At the PBEsol on HSE06 geometries level, a substitutional Cr impurity at the Al site (CrAl) in AlN (defect charge -1, total spin 2, approximate point group C3v) shows a total spin population on the Al atoms of 0.25 electrons, a total spin population on the Cr atoms of 3.40 electrons and a total spin population on the N atoms of 0.35 electrons.
At the PBEsol on HSE06 geometries level, the Si-N pair (SiAl–NO) in alpha-Al2O3 in R-3c, No. 167 (q = -1, S = 1/2, approximately C1 symmetry) (remark: this charge is never the stable one) shows a total spin population on the Al atoms of 0.07 electrons, a total spin population on the N atoms of 0.04 electrons, a total spin population on the O atoms of 0.42 electrons and a total spin population on the Si atoms of 0.47 electrons.